Simulation summary

We ran r²SCAN molecular dynamics on the recoil ejection of HfCl from the surface of m-HfO₂(1̄11) bearing 2.3 nm⁻² terminal and 2.3 nm⁻² bridging OH, then dosed with 0.8 nm⁻² HCl (single trajectory, recoil energy 14.87 eV, whole HfCl group kicked along the outward surface normal, 6 Hf–O bonds to the surface, group's Hf atom 2.41 Å below the topmost atom, 1.31 nm² cell, 0 K) (remark: may be off, as the trajectory didn't conserve energy well) and found that its gain in potential energy (at 14.8 fs) is 1.51 eV, its gain in potential energy (at 29.8 fs) is 3.39 eV, its gain in potential energy (at 47.8 fs) is 5.34 eV, its gain in potential energy (at 68.8 fs) is 7.43 eV, its gain in potential energy (at 94.3 fs) is 9.19 eV and its gain in potential energy (at 130.3 fs) is 10.68 eV.
When one impact of a neutral 50 eV Ar atom on p(2×2)-reconstructed Si(100) (initially bare, buckled dimers) after an uptake of 13.5 F atoms nm⁻² (θi = 0°, aimed at a spot 0.1 Å from the highest-lying Si atom, trajectory line 1.30 Å from F lying 0.8 Å above the top and 1.50 Å from F lying 0.6 Å above the top, T = 0 K, depth counted down from the host's highest atom, negative above it) is calculated with r²SCAN molecular dynamics (remark: one trajectory, not a mean), the gain in potential energy (at 0.8 fs) is -0.03 eV, the gain in potential energy (at 5 fs) is 0.15 eV, the gain in potential energy (at 9.2 fs) is 1.88 eV, the gain in potential energy (at 13.6 fs) is 9.62 eV, the gain in potential energy (at 19 fs) is 25.52 eV and the gain in potential energy (at 20.2 fs) is 23.02 eV.
We ran r²SCAN molecular dynamics on the recoil ejection of AlCl2 from the surface of bare α-Al₂O₃(0001) treated so that O is replaced by 2 Cl (5.1 per nm²) (single trajectory, recoil energy 4.294 eV, whole AlCl₂ group kicked along the outward surface normal, 2 Al–Cl bonds to the surface, group's Al atom 1.59 Å below the topmost atom, 1.37 nm² cell, 0 K) (remark: may be off, as the trajectory didn't conserve energy well) and found that its gain in potential energy (at 20.04 fs) is 0.81 eV, its gain in potential energy (at 41.04 fs) is 1.67 eV and its gain in potential energy (at 74.04 fs) is 2.25 eV.
When one impact of a neutral 5 eV O atom on restructured a-Si₃N₄ with NH₂ and NH (projectile launched perpendicular to the surface, aimed to miss nitrogen 4.2 Å deep by 1.12 Å and silicon 5.2 Å deep by 0.41 Å, 0 K substrate, depths taken from the highest host atom, negative above it) is calculated with r²SCAN molecular dynamics (remark: the total energy wasn't well conserved; one trajectory, not a mean; a learned potential made the glass), the gain in potential energy (at 266.9 fs) is 0.33 eV.